| crystal | case | functional | remark | segregation energy from a substitutional site in bulk CoSi2 (negative if bound) [eV] |
|---|---|---|---|---|
| Ru_Si at the CoSi2(111) (Si-terminated)/TaN(0001) (WC-type, Ta-terminated) coincidence interface | solute on an Si site 2.4 Å from the interface, one per 0.86 nm², 7:12 cell match, 10.9° rotation, TaN strain -2.2% and -2.2% | r²SCAN | not checked against measurements; an idealized interface, with no sites tried inside the TaN; may depend strongly on the coverage | 0.50 |